Simulation summary

half-Heusler MgNiSb [F-43m] by r2SCAN -> volume 18.3 Å³ per atom